Crystal  System  Theory  B–I distance (bond formed in the reaction) [Å]  Mayer bond order of the B–I bond formed in the reaction
an intermediate of the gas-phase ligand exchange NbI5 + BCl3 → NbClI4 + BCl2I  singlet, with both the old and the new bonds  ωB97X-D3(BJ)  2.34  0.73